Calculated properties

| Crystal | Space group | System | Method | Remark | Result |
|---|---|---|---|---|---|
| MgNiP2O7 | C2 | As_O defect (site 1 of 4), 1 of 21 replaced | WC | - | total spin moment per cell 7 Bohr magnetons; largest single-site spin moment (m_max) 1.646 Bohr magnetons |
| Co3NiP4 | Pm | neutral Ni vacancy, 32-atom cell, from the pure elements | SevenNet-0 (machine-learned potential) | - | formation energy 0.9 eV |
| CrAl8 | I4/mmm | (001) surface, 7.8 Å film | HSE | doubtful | electron spin polarization in an energy window around EF 3.43 % |
| Zr2NiZn3 | P63/mmc | (10-10) surface, 13.2 Å film | GGA-PBEsol | - | surface energy per unit area 1.8 J m⁻² |
| B5P2AsSb2 | Imm2 | (010) facet, slab thickness = 6.8 Å | HSE | doubtful: it includes the strain energy of another functional's geometry | surface energy per unit area 1.5 J m⁻² |
| Pd4AuSn | C2/m | - | r2SCAN+D3(BJ)-ATM | - | formation enthalpy -0.4 eV per atom |
| TiRh5Zn2 | I4/mmm | (100) facet, slab thickness = 7.8 Å | r²SCAN | - | density of states within about 0.2 eV of the Fermi energy 0.762 states/eV per atom |
| Cd5ZnS3Te3 | Cm | Ga substituting for Cd (site 2 of 5), 1 in 15 | HSE | doubtful | substitution energy 1.4 eV |
| Pd2SiGe5P4 | P1 | - | HISS | doubtful | calculated band gap Eg 0.2 eV |
| HfZrTiN3 | P2/m | Hf_Zr^× defect, 24-atom supercell | r²SCAN | - | density of states within about 0.4 eV of the Fermi energy 0.341 states/eV per atom |
| CaY2Se4 | Imma | (110) facet, slab thickness = 11.6 Å | r²SCAN | - | surface energy per unit area 0.4 J m⁻² |
| ScPtIn2 | I4/mmm | (100) facet, slab thickness = 11.2 Å | r2SCAN+SOC | doubtful: it includes the strain energy of another functional's geometry | surface energy per unit area 1.0 J m⁻² |